DFT results

- SnGe₅N₈ [R-3m, rhombohedral], at 8 gigapascals: LDA ΔV/V0 -3.032 %